First-principles data

hybrid DFT (HSE06) gives Ag2 Be1 O4 Si1 [Pca2_1] a net magnetization of 0.00 μ_B/atom.